Computed values

Zn/Si co-substituted wurtzite Al₀.₇₅Sc₀.₂₅N with cation-site fractions of 4.17% Zn and 4.17% Si, stress-free, one quasi-random Al32Sc12Si2Zn2N48 cell, uniform polarization reversal through the layered hexagonal structure
functional: r2SCAN
remark: the same calculation in r2SCAN+rVV10 missed its lab check; real films switch at far lower fields
intrinsic coercive field from the path's steepest slope (forward): 19.2 MV/cm
intrinsic coercive field from the path's steepest slope (backward): 18.9 MV/cm

polar orthorhombic (Pca21) HfO2 with N on 3.12% of the anion sites and compensating vacancies on 1.56% of the O sites, (001) film at 0% biaxial strain, Hf32O61N2 cell, uniform polarization reversal through the tetragonal structure
functional: r2SCAN
remark: the same calculation in r2SCAN+rVV10 missed its lab check; real films switch at far lower fields
intrinsic coercive field from the path's steepest slope (forward): 16.9 MV/cm
intrinsic coercive field from the path's steepest slope (backward): 13.3 MV/cm